Calculated properties

gas-phase dissociative electron attachment e⁻ + AlMe2(CH2tBu) → AlMe2⁻ + CH2tBu by ωB97M-V//ωB97X-D3(BJ) (remark: not checked against measurements) => thermochemical threshold E<sub>th</sub>(0 K) 2.56 eV
gas-phase reaction Zr(NEtMe)(OMe)3 → Zr(NHMe)(OMe)3 + C2H4 by transition-state theory on ωB97M(2)//PBE0-D3(BJ) (remark: not checked against measurements) => log10 of the HPL rate constant k∞ in s⁻¹ at 200 °C -17.2, log10 of the HPL rate constant k∞ in s⁻¹ at 300 °C -11.7, log10 of the HPL rate constant k∞ in s⁻¹ at 400 °C -7.9